Computed values

At the r²SCAN+rVV10 level, Bi(0001) on Al-ended V2AlC(0001) (211 MAX structure) shows a separation work of 0.79 J/m^2, a wetting angle of 0 degrees and an interfacial separation of 2.62 Å.

According to r²SCAN with HSE06 band edges, a film of Lu₃Si₅ on Si(110), with interfacial Pd (remark: this method failed its lab check) has an n-type Schottky barrier height of 0.71 eV and a p-type Schottky barrier height of 0.41 eV.

At the r²SCAN+rVV10 with HSE06 band edges level, the TiO₂(112) [I4₁/amd]/Ag₂ZnSnS₄(001) interface shows an Ev(TiO₂) - Ev(Ag₂ZnSnS₄) of -2.84 eV and an Ec(TiO₂) - Ec(Ag₂ZnSnS₄) of -0.57 eV.

At the r²SCAN+rVV10 level, a film of RbSmS₂(101̄4) on polar orthorhombic ZrO₂(110) shows an ideal work of separation (W_sep) of 0.93 J/m^2, a shortest interfacial contact distance of 2.22 Å and an interface dipole potential of 0.29 eV.

At the r²SCAN+rVV10 level, CuPd(110) on SnO2(100) (rutile structure) (remark: this method failed a lab check: a work of adhesion's change between two substrates) shows a separation work of 1.37 J/m^2, a W_adh (upper limit 2 × metal surface energy) of 1.37 J/m^2 and a wetting angle of 107 degrees.

At the DFT-r2SCAN level, amorphous Be0.9Ti0.1O1.1 on Si (remark: a learned potential made the glass; this method failed its lab check) shows a ρ (insulator) of 2.535 g/cm3 and an optical permittivity of the dielectric of 2.956.

At the a dielectric-dependent hybrid + SOC level, PbTi0.75Hf0.25O3/KSb0.75Ta0.25O3 on PbTi0.75Hf0.25O3(001) (remark: this method failed a lab check: barrier for electrons) shows an Ec(KTa₀.₂₅Sb₀.₇₅O₃) - Ec(PbHf₀.₂₅Ti₀.₇₅O₃) of -0.941 eV.

According to HSE06 + SOC, GaAs/MgS on GaAs(110) (remark: this method failed a lab check: barrier for electrons) has an Ec(MgS) - Ec(GaAs) of 0.534 eV.

At the r²SCAN+rVV10 level, a film of PrOI(001) on NiO(100) shows an ideal work of separation (W_sep) of 0.42 J/m^2, a shortest interfacial contact distance of 3.17 Å and an interface dipole potential of -0.52 eV.

According to DFT-r2SCAN, HfN on diamond(110) has an interface energy of 4.02 J/m^2.

According to DFT-r2SCAN, a film of YGa on Ge(111) has an interface energy of 0.12 J/m^2.

At the r²SCAN with HSE06 band edges level, Nb₃Ta deposited on Al₂O₃ (remark: a learned potential made the glass; doubtful) shows a p-type Schottky barrier height of 4.388 eV.

According to r²SCAN+rVV10, Cu3Au(111) on MgO(001) (rock salt structure) has an interfacial separation of 2.70 Å.

At the DFT-r2SCAN level, a film of Ti₃Sb on α-Ga₂O₃(112̄0) shows an interface energy of -4.38 J/m^2.

At the r²SCAN+rVV10 level, a film of rhombohedral MoS₂(0001) on Cu₂ZnSiTe₄(110) shows an ideal work of separation (W_sep) of 0.27 J/m^2, a shortest interfacial contact distance of 2.25 Å and an interface dipole potential of 0.01 eV.

At the r²SCAN+rVV10 level, Cmce BaSiN2(010) on Pbca ZnAs(010) shows an ideal work of separation (W_sep) of 0.51 J/m^2, a shortest interfacial contact distance of 3.42 Å and an interface dipole potential of -2.12 eV.